Computed values

r²SCAN+rVV10 predicts that rocksalt-structured GaN with 4.17% of its cation sites taken by Li and 8.33% by Hf (fully relaxed, single Ga42Hf4Li2N48 SQS) has a mean Bader charge of Ga of 1.74 e, a mean Bader charge of Li of 0.89 e, a mean Bader charge of Hf of 2.45 e and a mean Bader charge of N of -1.76 e.
r²SCAN+rVV10 gives GaN (wurtzite), Be content 4.17% and Zr content 4.17% of cation sites (fully relaxed, single Ga44Be2Zr2N48 SQS) a mean Bader charge of Ga of 1.66 e, a mean Bader charge of Be of 1.73 e, a mean Bader charge of Zr of 2.31 e and a mean Bader charge of N of -1.69 e.
r²SCAN+rVV10 predicts that GaN with dual cation substitution by Mg (4.17%) and Ta (2.08%) in the layered-hexagonal (h-BN-type) phase, layers held planar (fully relaxed, single Ga45Mg2TaN48 SQS) has a mean Bader charge of Ga of 1.70 e, a mean Bader charge of Mg of 1.71 e, a mean Bader charge of Ta of 2.56 e and a mean Bader charge of N of -1.72 e.
r²SCAN+rVV10 gives rock salt GaN with Be on 4.17% of the cation sites and Si on 4.17% of the cation sites (stress-free, one quasi-random Ga44Be2Si2N48 cell) a mean Bader charge of Ga of 1.76 e, a mean Bader charge of Si of 3.11 e, a mean Bader charge of Be of 1.74 e and a mean Bader charge of N of -1.82 e.